Simulation summary

Calculations on Y3ScZn2 in P4/mmm, No. 123 with r2SCAN yield an yttrium 4d density of states at the Fermi energy per eV per yttrium atom of 1.03, a scandium 3d density of states at the Fermi energy per eV per scandium atom of 0.86 and a zinc 3d density of states at the Fermi energy per eV per zinc atom of 0.015. With r2SCAN, we obtain for CaCu4ZnGa2 in R-3m, No. 166 a 450 nm reflectance of 48 %, a 550 nm reflectance of 76 %, a 633 nm reflectance of 82 % and a 650 nm reflectance of 82 %. Calculations on V4ZnC2As in P-6m2, No. 187 with r2SCAN yield an unscreened Drude plasma energy of 2.54 eV, a minimum unscreened ħω_p over polarizations of 2.43 eV, a lowest bulk plasmon energy of 18.66 eV, a −ε1/ε2 at 633 nm of 0.02, an absorptance averaged over the solar spectrum in the opaque limit of 43 % and a visible light transmittance of a 10 nm film of 22 %. With r2SCAN, we obtain for Mg2ScPN4 in Pmn21, No. 31 a b-axis hole effective mass of 2.5 m_e, an a-axis hole effective mass of 3.9 m_e and a c-axis hole effective mass of 5.0 m_e. With r2SCAN, we obtain for Li2Ag2MgF6 in C2/m a mean net atomic charge of Li from Bader analysis of 0.92 e, a mean net atomic charge of Ag from Bader analysis of 0.75 e, a mean net atomic charge of Mg from Bader analysis of 1.78 e and a mean net atomic charge of F from Bader analysis of -0.85 e. With r2SCAN, we obtain for Zr5CuIn3 in P-62m, No. 189 a bulk modulus B0 of 105 GPa. With r2SCAN+rVV10, we obtain for La4As3Se in I4/mmm an interband contribution to ε2 at 3 eV of 7.1 and an interband contribution to ε2 at 5 eV of 7.5. With r2SCAN+rVV10, we obtain for K2Na3GaBr6 in C2/m an energy above the convex hull of 55 meV atom⁻¹, an energy of cohesion of 3.05 eV atom⁻¹ and a ρ of 3.28 g/cm³. With r2SCAN+U, we obtain for Ba2Cu(AsO4)2 in P-1, No. 2 a formation energy per atom of -2.11 eV atom⁻¹. Calculations on CrV4Se8 in F-43m, No. 216 with HSE06 yield a theoretical single-spin-channel band gap of 2.10 eV. Calculations on Cs2PbBr2Cl4 in I4/mmm with r2SCAN+rVV10 yield a closest Pb–Cl contact distance of 2.56 Å, a closest Pb–Br contact distance of 2.67 Å and a closest Cs–Cl contact distance of 3.70 Å. With r2SCAN, we obtain for Ag2MnSnS4 in I-4, No. 82 an electron effective mass of 0.25 m_e. Calculations on TiNi6Pd in P4/mmm with r2SCAN yield a magnetic polarization J of 0.25 T and a spin polarisation at the Fermi level of -65 %. Calculations on BaB2Se4 in Cccm, No. 66 with r2SCAN+rVV10 yield a shear modulus of 19.3 GPa, an elastic modulus (E) of 49.8 GPa, a Poisson's ratio of 0.29, a ρ of 4.63 g/cm³, a bulk modulus (K) of 37.2 GPa and a Ranganathan–Ostoja-Starzewski anisotropy index of 1.4. With r2SCAN, we obtain for ilmenite potassium metaantimonate a bulk modulus B0 of 77 GPa. Calculations on ordered In0.5Ga1.5O3 in P-1, No. 2 with GW (G₀W₀@r2SCAN) yield a theoretical band-gap energy of 4.37 eV. Experiment gives In0.5Ga1.5O3 (alloy) a band gap of 4.55 eV (PLD film). With r2SCAN shifted to the HSE06 gap, we obtain for CaHf2TeO8 in Cmmm, No. 65 a refractive index n (λ → ∞) of 1.94, a high-frequency dielectric constant ε∞ of 3.75, a n(589 nm) of 1.97, a birefringence in the long-wavelength limit of 0.092, a birefringence (λ = 589 nm) of 0.095 and a Vd of 43. With r2SCAN, we obtain for Sr2Cr2OSe2F2 in I4/mmm an energy offset ΔE to the next same-spin valence band of 0.97 eV. With r2SCAN, we obtain for Au3ZnGa2 in Pmmn, No. 59 a size of the Ga NMR quadrupolar coupling CQ of 34.0 MHz and a highest pure quadrupole resonance frequency of gallium of 17.0 MHz. With r2SCAN, we obtain for TiIr5Ga4 in P4/mmm, No. 123 a theoretical band gap including spin-orbit coupling of 0.00 eV. Calculations on ordered SrAg2Sn1.5Ge0.5 in P-4m2, No. 115 with r2SCAN yield an average Bader volume of Sr of 20.7 Å^3, an average Bader volume of Ag of 24.2 Å^3, an average Bader volume of Sn of 28.1 Å^3 and an average Bader volume of Ge of 24.6 Å^3. With r2SCAN, we obtain for Ba2Ag5Au12 in R-3m, No. 166 an interband contribution to ε2 at 3 eV of 6.1 and an interband contribution to ε2 at 5 eV of 5.3. With r2SCAN+rVV10, we obtain for C30H32N2O8 in P-1 an electron effective mass of 44.00 m_e. Calculations on CsAgTcCl6 in P-31c with r2SCAN+rVV10 yield an average Bader volume of Cs of 38.8 Å^3, an average Bader volume of Ag of 19.8 Å^3, an average Bader volume of Tc of 12.4 Å^3 and an average Bader volume of Cl of 31.0 Å^3. Calculations on Ac2Au4ZnSi3 in P-4m2, No. 115 with r2SCAN yield an electronic DOS at the Fermi energy of 0.37 per eV per atom. Calculations on TlU(AsO4)2 in P-3m1, No. 164 with r2SCAN+U yield a magnetic moment per atom of 0.08 μ_B/atom. With r2SCAN+rVV10 shifted to the HSE06 gap, we obtain for Tl3Er2SbS6 in C2/m, No. 12 a refractive index n (λ → ∞) of 3.00, a high-frequency dielectric constant ε∞ of 8.98, a n(589 nm) of 3.58, a birefringence in the long-wavelength limit of 0.039, a birefringence (λ = 589 nm) of 0.102 and a direct absorption onset at α = 1 μm⁻¹ of 1.80 eV. Calculations on Mg2In2Ga15 in R-3m, No. 166 with r2SCAN yield a 450 nm reflectance of 83 %, a 550 nm reflectance of 82 %, a 633 nm reflectance of 83 % and a 650 nm reflectance of 83 %. With r2SCAN, we obtain for BaCuScSeS2 in Cmcm, No. 63 a size of the Cu NMR quadrupolar coupling CQ of 8.57 MHz, a highest pure quadrupole resonance frequency of copper of 4.94 MHz, an EFG tensor eigenvalue Vzz for Sc of 0.98 ×10²¹ V/m², an asymmetry parameter of the electric field gradient at Sc of 0.19, a size of the Sc NMR quadrupolar coupling CQ of 5.19 MHz and a highest pure quadrupole resonance frequency of scandium of 1.11 MHz. Calculations on Hg2ReO5 in P-1, No. 2 with r2SCAN+rVV10 yield a valence band DOS mass of 3.3 m_e, a valence band effective density of states Nv at 300 K of 1.5e+20 cm⁻³ and an energy separation ΔE to the next valence band of 0.66 eV. With r2SCAN, we obtain for Pt7InSn2Bi2 in I4/mmm, No. 139 a closest Pt–Sn contact distance of 2.62 Å, a closest Pt–In contact distance of 2.80 Å and a closest Pt–Bi contact distance of 2.81 Å. Calculations on C10H12N2O2S in P-1, No. 2 with r2SCAN+rVV10 yield a mean net atomic charge of C from Bader analysis of 0.36 e, a mean net atomic charge of H from Bader analysis of 0.13 e, a mean net atomic charge of O from Bader analysis of -1.20 e, a mean net atomic charge of N from Bader analysis of -1.33 e and a mean net atomic charge of S from Bader analysis of -0.01 e.